First-principles data

r2SCAN+SOC run on Hf5Ga2Sb [Fmmm], tin-on-antimony substitution (Sn_{Sb}), 1 in 4 (remark: doubtful: it includes the strain energy of another functional's geometry) finished: energy of substitution = 0.57 eV
rVV10 run on SnGeO2 [P4/nmm], neutral hydrogen interstitial defect (H_{i}), 32-atom cell, from the pure elements (remark: doubtful) finished: defect formation energy = 1.30 eV
HISS run on K4Zr5O12 [P-3m1] finished: calculated largest Eg near the Fermi energy = 5.386 eV, calculated HOMO-LUMO gap = 5.386 eV
r2SCAN meta-GGA run on InAl5SbAs5 [Pmm2] finished: conduction-band effective mass = 0.32 mₑ
vdW-DF run on Nb3GeC [Cmcm] (remark: doubtful: it includes the strain energy of another functional's geometry) finished: heat of formation = -0.51 eV/atom
r2SCAN-L run on TiNbCAs [P-6m2], silicon-on-arsenic substitution (Si_{As}) (next to 6 Ti), 1 in 8 finished: DOS within ~0.4 eV of EF = 0.390 states/eV per atom
r2SCAN meta-GGA run on Ca3MgPd8 [P1], neutral vacancy on the calcium sublattice (V_{Ca}) (next to 4 Ca and 12 Pd), 36-atom cell finished: DOS within ~0.4 eV of EF = 0.498 states/eV per atom
DFT (PBEsol) run on SrRh2Ga2 [I4/mmm] finished: bulk modulus = 87 GPa
r2SCAN meta-GGA run on BaSc4Al5 [P4/mmm], zinc-on-aluminum substitution (Zn_{Al}) (site 3 of 3), 1 in 20 finished: energy of substitution = 0.08 eV
r2SCAN meta-GGA run on Hf4Ti4Ni3Pd [Pm] finished: avg. distance from Ni to its 9 NNs = 2.707 Å, avg. distance from Pd to its 9 NNs = 2.771 Å
r2SCAN meta-GGA run on CrMn5Fe2 [I4/mmm] (remark: doubtful) finished: spin polarisation in the vicinity of the Fermi level = -34.64 %, highest spin moment of any atom = 3.528 μB
DFT (PBEsol) run on Ba2LaAg6, (10-10)-oriented film, about 7 Å thick ({11-20} on the underlying hexagonal axes), with Cd for the outermost Ag finished: WF = 3.22 eV